DFT results

Calculations on a (201̄) slab of monoclinic magnesium niobium oxide (Mg₃Nb₂O₈) (space group C2/m) (top layer O, then Nb, from the bulk band edges) with HSE06 yield an E_vac − E_VBM of 9.9 eV.

With r2SCAN+rVV10 with HSE06 band edges, we obtain for a Ti_Al center in monoclinic AlCl₆I (space group P2₁) (equilibrated with the crystal's decomposition phases) a defect formation energy E^f for a mid-gap Fermi level of 1.40 eV.

With r2SCAN with HSE06 band edges, we obtain for a Si_Sb center in monoclinic Cd₂K₃O₆Sb (space group C2/m) (remark: further charges may be stable) a no. of unpaired electrons for defect charge 0 of 1 and a no. of unpaired electrons for defect charge -1 of 0.00.

With HSE06, we obtain for a Ca_Hf-C_O pair in baddeleyite-type hafnium dioxide (remark: the host may rearrange around C_O–Ca_Hf(+4); shallow levels aren't counted) a highest stable q of 4 e.

Calculations on a dilute Al solute in cubic hafnium carbide (Hf₂C) (space group Fd3̄m) with r²SCAN (remark: it replaces Hf; with a chemical potential of 0.0 eV for the replaced atom) yield a solution energy relative to the elemental solute of 1.82 eV.

With HSE06, we obtain for a random alloy of Bi₀.₇₅Sc₀.₂₅VO₄ (space group I4₁/amd) an E_g to the CB edge at Γ of 4.04 eV.

With r2SCAN+U, we obtain for a (010) slab of orthorhombic lanthanum molybdenum oxide (La₃MoO₇) (space group P2₁2₁2₁) (top layer O, then O (out of 3 O), half a plane of La₂Mo₂, 2 O (out of 3 O), La₄O₆, O, 3 O and La₂Mo₂) a surface formation energy of 1.1 J m⁻².

With HSE06, we obtain for the (100) triclinic C₁₀H₁₈O₄Sn₂ surface (space group P1̄) (top layer H (out of H₃C₂O₂), then H₂C (out of H₃C), H, C, Sn, 2 H, H (out of H₃C), H₄O, C, H₃C, H₂C₂O₂ (out of H₃C₂O₂) and C, from the bulk band edges) an electron affinity of 1.4 eV.